HSE06 on r²SCAN geometries predicts that an In atom (bonded to 6 O; 3.85 Å from the defect) at interstitial H (charge +1; as a hydroxyl; nearest metals Zn at 2.5 Å, In at 2.6 Å, In at 2.7 Å, Zn at 2.9 Å and In at 3.1 Å) in amorphous In-Ga-Zn oxide (In:Ga:Zn = 2:1:2) (remark: such values missed their lab check, which had only other elements; a learned potential made the glass) has a quadrupole coupling C_Q of ¹¹⁵In of -208 MHz.
HSE06 on r²SCAN geometries gives an In atom (bonded to 6 O; 2.60 Å from the defect) at interstitial H (charge -1; as a hydroxyl; nearest metals Ga at 2.4 Å, Zn at 2.5 Å, In at 2.6 Å, In at 2.8 Å and In at 2.9 Å) in amorphous oxide with a metal composition of In:Ga:Zn = 3:1:1 (remark: such values missed their lab check, which had only other elements; a learned potential made the glass; it may ionize in a larger cell; metals trap two of the electrons, and in HSE06 such forms are almost never as stable as charge +1; includes a lasting rearrangement of the glass) a quadrupole coupling C_Q of ¹¹⁵In of -263 MHz.
HSE06 on r²SCAN geometries predicts that an In atom (bonded to 5 O; 3.89 Å from the defect) at an O vacancy (charge +2; the missing O was bonded to 2 In and 2 Zn; nearest metals Zn at 2.4 Å, In at 2.6 Å, Zn at 2.6 Å, In at 2.7 Å and In at 3.3 Å) in amorphous oxide with a metal composition of In:Ga:Zn = 5:1:3 (remark: such values missed their lab check, which had only other elements; a learned potential made the glass; includes a lasting rearrangement of the glass) has a quadrupole coupling C_Q of ¹¹⁵In of -161 MHz.
HSE06 on r²SCAN geometries gives an In atom (bonded to 6 O at 2.09 to 2.34 Å) in amorphous In-Zn oxide (In:Zn = 2:1) (defect-free, quenched sample 6) (remark: such values missed their lab check, which had only other elements; a learned potential made the glass) a quadrupole coupling C_Q of ¹¹⁵In of -154 MHz.